{"formula": "clean Mo(110) surface after uptake of 10.7 H atoms/nm²", "case": "cell area 0.84 nm²", "xc": "r²SCAN+rVV10", "remark": "this method missed its lab check on level shifts", "work function (WF) [eV]": 4.68, "modification-induced work function change, ΔΦ [eV]": 0.02}
{"formula": "amorphous mixed oxide of indium, gallium and zinc in the atomic proportions 5:1:6", "case": "O atom (bonded to 2 In and 1 Zn; 2.91 Å from the defect) at an O vacancy (charge 0; the missing O was bonded to 2 In and 2 Zn; nearest metals Zn at 2.1 Å, In at 2.3 Å, Zn at 2.3 Å, In at 2.5 Å and Zn at 2.9 Å)", "xc": "LAK on r²SCAN geometries", "remark": "such values missed their lab check; a learned potential made the glass; it may ionize in a larger cell", "oxygen-17 quadrupolar coupling C_Q [MHz]": 3.30}
{"formula": "monoclinic Al₉Rh₂", "sg": "P2₁/c", "case": "r2SCAN-relaxed structure, a < b < c", "xc": "r²SCAN", "ρλ product (constant mean free path, from the direction-averaged conductivity) [×10⁻¹⁶ Ω m²]": 25.7}
{"formula": "CuAu-ordered Ga₀.₅Al₀.₅As", "case": "point defect Siᵢ, ordered structure, atoms exchanged with the bulk elements", "xc": "rev-vdW-DF2 with HSE06 band edges", "remark": "a lower state may be missing; not checked against measurements", "E_form (E_F at midgap) [eV]": 3.51, "equilibrium charge state for a mid-gap Fermi level [e]": 0.00}
{"formula": "loss of one H atom from adsorbed CH₃C(CH₃)N to the Al/Ni-terminated NiAl(110) surface, leaving CH₃C(CH₂)N* and H*", "xc": "harmonic transition-state theory on optB88-vdW//rev-vdW-DF2", "remark": "the same calculation in rev-vdW-DF2 missed its lab check on barriers", "log10 of the forward rate constant in s⁻¹ at 200 °C": 4.0, "log10 of the forward rate constant in s⁻¹ at 300 °C": 5.6, "log10 of the forward rate constant in s⁻¹ at 400 °C": 6.8, "base-10 logarithm of the per-site reverse rate constant in s⁻¹ at 300 °C and unit coverages": 8.5}
{"formula": "the gas-phase dissociation GaMe(CF3)⁻ → Ga(CF3)⁻ + CH3", "xc": "ωB97M-V//ωB97X-D3(BJ)", "remark": "not checked against measurements", "dissociation energy (T = 0 K) [eV]": 2.60}
{"formula": "β-Si₃N₄", "case": "(V(N)–Si(N)) defect complex, at N sites with 3 Si neighbors (average 1.73 Å) and 3 Si neighbors (average 1.74 Å), spin moment 0 μB in the +2 charge state and 1 μB in the +1 charge state, with the +1 charge state in a metastable structure", "xc": "DD-r²SCAN", "remark": "such barriers missed their lab check, and real ones can be far lower", "electron capture barrier from Marcus theory (initial charge state +2) [eV]": 1.77, "ΔE_b for hole capture, q = +1 (classical, from potential energy curves along the configuration coordinate) [eV]": 1.89, "Marcus-theory energy barrier to hole capture, initial charge +1 [eV]": 1.41}
{"formula": "AlTa₂C MAX phase", "xc": "PBEsol", "remark": "not checked against measurements", "Fermi surface area (both spin channels included) [Å⁻²]": 23.0, "⟨v_F⟩ [×10⁵ m/s]": 6.60, "N(E_F) [states/(eV atom)]": 0.349}
{"formula": "Ir", "sg": "Fm-3m", "case": "O-O pair (O off-centre on a vacant Ir site), 108-site supercell, 2.41 Å apart, on lattice sites 2.72 Å apart, sharing no host neighbours, one O beside 2 Ir, one O beside 3 Ir", "xc": "r²SCAN", "remark": "this method missed its lab check on indium's pairs in Cu and Ag; may include binding to the vacancy beside O; the interaction reaches far, so further shells and periodic images may matter", "binding energy of the complex (positive if association is favoured) [eV]": 0.623}
{"formula": "m-ZrO₂", "case": "point defect V(O), O site with 3 Zr ligands, mean bond length 2.09 Å, net spin moment 1 μB when the charge is +1 and 0 μB when it is 0, metastable geometry at charge 0", "xc": "DD-r²SCAN", "remark": "the host also self-traps holes; such values missed their lab check", "spectral width of the emission at T = 0 K (h⁺ capture, initial q = 0) [eV]": 0.51}
{"formula": "F⁻-assisted hydrolysis of the Si–N bond in the silicon nitride cluster model Si(NH₂)₃-NH₂ in aqueous solution", "case": "3 additional explicit water molecules, 1 M etchant, associative mechanism", "xc": "ωB97M-V/C-PCM//B3LYP-D4", "remark": "this method missed its lab check; the change with temperature is unreliable; ωB97M-V's Si-N barriers are far below those from measured etch rates", "common logarithm of the transition-state theory (TST) rate per bond per second in 1 molar etchant at 80 °C": -4.0}
{"formula": "amorphous ternary oxide containing gallium and zinc in a mole ratio of 5 to 1", "case": "O atom (neighbours Ga at 1.78 Å (which has 4 O), Ga at 1.79 Å (5 O); 2.93 Å from the defect) at an O vacancy (charge 0; the missing O was bonded to 3 Ga; nearest metals Ga at 1.4 Å, Ga at 1.5 Å, Ga at 2.1 Å, Ga at 3.2 Å and Ga at 3.3 Å)", "xc": "r²SCAN ΔSCF", "remark": "not checked against measurements; a learned potential made the glass", "core-electron binding energy shift ΔCEBE of O 1s from the O mean in the defect-free film [eV]": -1.32}
{"formula": "4H-SiC", "case": "(Nᵢ–Hᵢ) defect complex, net spin moment: 1 μB for charge +1, 0 μB for charge 0", "xc": "DD-r²SCAN", "remark": "such values missed their lab check", "reorganisation energy λ for q = +1, starting at the q = 0 equilibrium geometry [eV]": 0.49, "Huang–Rhys S of the final charge state +1 after a vertical transition at the geometry of charge state 0": 5.6, "1D effective phonon energy ħΩ, charge +1, +1/0 CCD [meV]": 82, "reorganisation energy λ for q = 0, starting at the q = +1 equilibrium geometry [eV]": 0.52, "Huang–Rhys S of the final charge state 0 after a vertical transition at the geometry of charge state +1": 5.6, "1D effective phonon energy ħΩ, charge 0, +1/0 CCD [meV]": 87}
{"formula": "hexagonal WC", "sg": "P-6m2", "case": "point defect Mnᵢ", "xc": "RPBE on r²SCAN geometries", "remark": "not checked against measurements", "solution energy of Mn relative to bulk Mn [eV]": 6.46}
{"formula": "one Sr atom on free-standing pristine monolayer h-BN", "xc": "rev-vdW-DF2 on r²SCAN+rVV10 geometries", "remark": "the same calculation in r2SCAN+rVV10 missed its lab check", "E_bind at the most favourable binding site, free-atom reference, positive when bound [eV]": 0.22, "energy of the transition state for crossing the sheet, with the free atom as zero [eV]": 8.93}
{"formula": "reaction 10 NiAl(s) + [Al(N(CH3)2)3]2(g) → 2 Ni5Al3(s) + 6 AlN(s) + 3 C(s) + 9 CH4(g)", "xc": "optB88-vdW//rev-vdW-DF2", "remark": "this method missed its lab check, putting depositions too far uphill", "reaction energy (electronic) [eV]": -15.64, "reaction Gibbs energy at 200 °C with all gaseous species at partial pressures of 1 bar [eV]": -20.83, "reaction Gibbs energy at 300 °C with all gaseous species at partial pressures of 1 bar [eV]": -21.74, "reaction Gibbs energy at 400 °C with all gaseous species at partial pressures of 1 bar [eV]": -22.64}